1. NbPd3 in Pmmn, no. 59: MS2 N(E) within ~0.4 eV of E_F 0.577 states/eV per atom